Calculated properties

## quartz (silicon dioxide) (P3221, No. 154), (Mg_Si + P_Si) complex, spin-polarized, total moment 0 μB at charge state +1 and 1 μB at charge state 0, not the lowest-energy structure but a metastable one at charge state 0
DFT-HSE06 results
remark: it has rearranged away from the named sites; a lower electronic state was found; such values missed their lab check
relaxation energy (charge +1, from the geometry of charge 0): 2.35 eV
relaxation energy (charge 0, from the geometry of charge +1): 5.45 eV

## 4H-carborundum, (B_Si + Mg_Si) complex, kk configuration on Si sites, total magnetic moment 2 μ_B for q = +1 and 3 μ_B for q = 0
HISS results
remark: the spin is unsure; a lower electronic state was found; such values missed their lab check
relaxation energy (charge +1, from the geometry of charge 0): 0.68 eV
Huang Rhys factor (charge +1, from the geometry of charge 0): 12
effective phonon energy (charge +1, along the +1/0 configuration coordinate): 52 meV
relaxation energy (charge 0, from the geometry of charge +1): 2.45 eV
Huang Rhys factor (charge 0, from the geometry of charge +1): 34
effective phonon energy (charge 0, along the +1/0 configuration coordinate): 71 meV